First-principles data

[PBEsol] Fe4NbTi (P-3m1, #164): volume = 12.2 Å³/atom
[r²SCAN+rVV10] sodium hexachloromolybdate(III) (P-31c, #163), (0001) slab, slab: large: adsorption energy of CO by the try's functional = -0.22 eV